Calculated properties

| Formula | Space group | System | Method | Remark | Isotropic component of the ⁴⁵Sc hyperfine interaction [MHz] | (A∥ − a_iso)/2 for the ⁴⁵Sc nucleus [MHz] |
|---|---|---|---|---|---|---|
| ordered Hf0.5Zr0.5O2 | No. 7 | N_O-Sc_Hf, polar orthorhombic phase, Hf and Zr in alternate (001) planes, charge +1, spin 1/2, on the O site with 2 Hf and 1 Zr at a mean 2.11 Å, about C1 symmetry, nucleus: Sc with 6 O at 2.00 to 2.27 Å and 1 N at 2.08 Å, part of the defect, 2.08 Å from the atom with the most spin | DD-PBE0 on HSE06 geometries | transition-metal guests' couplings missed their lab check | -8.29 | 3.22 |